Formula, Symmetry, Case, Functional, Remark, Result, observed
intermetallic Re3Co, #194, -, PET-OMat-S (machine-learned potential), -, formation energy from the elements -0.1 eV/atom, -
indium copper oxide (InCu3O2), #166, "(0001) facet, 13.1 Å film", DFT-PBE, -, ionization potential (IP) 4.3 eV, -
(1 0 0) MoGeSi surface, #107, 8.1 Å film, DFT-PBE, -, WF 4.7 eV, -
WMoTe4, Pmn21, "sheet, 1 layer", PBE+D3(BJ), -, density of states within about 0.2 eV of the Fermi energy 0.193 states/eV per atom, -
W3S5Se, #8, -, GLLB-SC, doubtful, electron effective mass 0.57 mₑ, -
Ca4PSbO, #107, -, DFT-PBEsol, -, electron effective mass 0.24 mₑ, -
titanium vanadium silicide (TiVSi4), #11, "(0 1 0) facet, 7.1 Å film", PET-OMat-S (machine-learned potential), -, surface formation energy 1.6 J m⁻², -
(1 0 0) intermetallic Fe3Ni2 surface, #12, 17.0 Å film, DFT-PBEsol, -, density of states within about 0.2 eV of the Fermi energy 1.100 states/eV per atom; spin polarisation in the vicinity of the Fermi level -51.28 %; maximum local spin moment 2.630 Bohr magnetons, -
intermetallic Cr3Fe, #225, -, DFT (r2SCAN), not the ground state, total magnetic moment per atom 0.6 μB/atom, -
ScAlN2, R-3m, "(11-20) surface, 7.6 Å film", DFT-PBE, -, CBM depth below vacuum 3.0 eV, -
NbP, I41md, -, DFT-PBEsol, -, a-axis lattice constant 3.317 angstrom; c-axis length 11.30 angstrom; D_calc 6.616 g/cm^3; avg. NN distance rNN 2.518 angstrom; shortest interatomic distance d_min 2.518 angstrom, "a = 3.33, c = 11.38 Å (NbAs type), density 6.54 g/cm³ (β, X-ray)"
BeGeAsP, #6, -, PET-OMat-S (machine-learned potential), -, formation energy from the elements -0.2 eV/atom, -